Calculated properties

Compound; Space group; Method; Result
Yb2CdSe4; Fd-3m; HSE06; maximum absolute site-projected moment within Yb spheres 0.97 Bohr magnetons
KPdS₂O₈; C2/m; HSE06; maximum absolute site-projected moment within Pd spheres 0.65 Bohr magnetons
AgBa₂TeO₆; Fm3̄m; HSE06; maximum absolute site-projected moment within Ag spheres 0.48 Bohr magnetons
Zr₉ScO₂₀; P1; HSE06; maximum absolute site-projected moment within O spheres 0.25 Bohr magnetons